Within GGA-PBEsol, the band of the O-H stretch of OH bonded to Si (2 modes per cell) at the reacting site before the step O-H* + Hf(NEtMe)4 → O-Hf(NEtMe)3* + HNEtMe on α-cristobalite SiO2(101) with 4.9 single silanols per nm² (1.6 nm² cell) is found to have a bond length averaged over the stretching bonds of 0.979 angstrom.

Within ωB97M-V//r²SCAN+rVV10, the etch reaction CoCl2(s) + THF(g) → CoCl2(THF)(g) of bulk CoCl2 in R-3m (remark: only r2SCAN+rVV10 has a lab check's verdict) is found to have an overall reaction energy per removed atom of 1.35 eV.